Calculations on β-AgAlO2 (uniaxially strained by +1.5% along [001]) with HSE06 yield a calculated minimum direct band gap of 2.620 eV.